{"formula": "KN₆Zr₅", "sg": "P3̄m1", "xc": "linear response in r²SCAN", "λep (r2SCAN)": 0.87}
{"formula": "Be₁₀N₂O₇", "sg": "R3m", "case": "temperature: 300, grain: 20", "xc": "Boltzmann equation in r²SCAN", "κl,avg (300 K, phonon BTE, r2SCAN) [W m-1 K-1]": 113.21, "lowest principal lattice thermal conductivity at 300 K from the phonon Boltzmann equation with r2SCAN force constants [W m-1 K-1]": 57.63, "max/min LTC anisotropy at 300 K (DFT-r2SCAN + BTE)": 2.45, "average frequency-normalised phonon linewidth at 300 K (Boltzmann transport, r2SCAN) [%]": 0.35, "r2SCAN BTE coherent share of κ_lat at 300 K [%]": 0.58, "average lattice thermal conductivity at 300 K for a grain size of 20 nm (r2SCAN) [W m-1 K-1]": 29.7}